Formula & Symmetry & Theory & Cohesive energy [eV/atom] & experimental value \\
\hline
RbBr & R3m, No. 160 & AFQMC & 3.073 & RbBr (Fm-3m): cohesive energy = 140.8 kcal/mol \\